DFT results

Hf3Zr2Fe2 (20-1) (space group No. 12), top layer 2 Zr, then Hf; r2SCAN; vacuum work function 3.63 eV
corundum (Al2O3), C–Hf complex (C_{Al}–Hf_{Al}); PBE0; binding energy Eb (positive if bound) for (C_{Al}-Hf_{Al})^{2+} formed from C_{Al}^{+} + Hf_{Al}^{+} 0.71 eV
ordered Ge0.3125Si0.6875 (space group No. 1), H in an interstitial position (H_{i}); r²SCAN with HSE06 band edges; (−/+) transition level above the valence band 0.53 eV; (−/+) transition level below the conduction band 0.55 eV
Ba2SrWO6 (11-1) (space group No. 12), top layer O, then 2 Ba, from the bulk band edges; r2SCAN; electron affinity 0.98 eV
Ba2BiCoO6 (101) (space group No. 139), top layer half a layer of Co, then O; r2SCAN; on-site magnetic moment μ of the outermost Co atoms 2.55 μB
BaCu2Se2 (space group Pnma), interstitial Ba; r²SCAN with HSE06 band edges (remark: further charges may be stable); zero-phonon transition energy for hole capture by the q = 0 defect 1.39 eV; dFC (hole capture, initial charge state 0) 0.35 eV; photoluminescence peak energy for radiative recombination of a valence-band hole with the defect in charge state 0 1.04 eV; FWHM at 300 K of the luminescence from hole capture by a centre of charge 0 0.32 eV
PdNF (100) (space group No. 2), top layer F, then Pd; r²SCAN+rVV10; isotropic surface stress f (tensile positive) 0.2 N/m
MnPt (space group P4/mmm), (100) surface, ending in half a plane of Mn over Pt; r2SCAN; isotropic surface stress f (tensile positive) 1.8 N/m